Simulation summary

When Cs7Co4Se8 in C2/c is calculated with r2SCAN+rVV10 shifted to the HSE06 gap, the refractive index at 589 nm (along b) is 1.61, the refractive index at 589 nm (at 8° from c) is 1.78 and the refractive index at 589 nm (nearly perpendicular to the bc plane) is 1.92.
We ran r2SCAN shifted to the HSE06 gap on monoclinic KNa3MoO5 in C2/m, monoclinic and found that its refractive index at 589 nm (along b) is 1.79, its refractive index at 589 nm (perpendicular to the ab plane) is 1.81 and its refractive index at 589 nm (along a) is 1.98.